First-principles data

- single-silanol-terminated (101) surface of α-cristobalite SiO$_2$ with a hydroxyl density of 4.9 nm⁻², etch step (*CH2)2(*O)SiF + HF(g) + H2O(g) → (*CH2)2SiF2 + *OH + H2O(g) (HF breaking the Si-O back bond, with H2O as the proton's relay; CH2 in place of two of the site's O neighbours), 1.63 nm² cell: r²SCAN+rVV10 slab valence band maximum (VBM) including surface states, relative to vacuum, before reaction -7.67 eV, LUMO level of the slab before the etch step (E$_{vac}$ = 0) -1.38 eV, E$_{HOMO}$ of the reacted slab (E$_{vac}$ = 0, any gas product removed) -7.82 eV, lowest unoccupied energy level of the slab relative to vacuum after the reaction step and removal of any gaseous product -1.48 eV
- H-terminated Si(110) (one H per surface Si atom), etch step (*Si)(*SiH)2Si(CH3) + H2O(g) → (*Si)(*SiH)Si(CH3)(OH) + *SiH2 (H2O breaking the Si-Si chain bond), 1.25 nm² cell: r²SCAN+rVV10 (remark: its k-points omit Γ, so the gap may be too wide) slab valence band maximum (VBM) including surface states, relative to vacuum, before reaction -5.19 eV, LUMO level of the slab before the etch step (E$_{vac}$ = 0) -3.11 eV
- clean (0001)-oriented β-Si$_3$N$_4$ surface, etch step *Si + *NH2 + HBr(g) → *Si-Br + NH3(g) (HBr turning NH2 into NH3; once the site has reacted with 2 HBr), 1.50 nm² cell: r²SCAN+rVV10 (remark: the surface is metastable, as it has a lower form) slab valence band maximum (VBM) including surface states, relative to vacuum, before reaction -6.04 eV, LUMO level of the slab before the etch step (E$_{vac}$ = 0) -3.45 eV, dipole change Δμ per cell along the outward surface normal (TS minus starting surface) 0.25 e Å, partial atomic charge (Hirshfeld) of the reacting N in the transition structure -0.28 e